Computed values

Compound, Space group, Theory, Heat of formation [eV atom⁻¹], measured
HfN, P63/mmc, r2SCAN meta-GGA, -1.9, "HfN (B1, Fm-3m): formation enthalpy -88.2 kcal/mol, or -1.91 eV/atom (298 K)"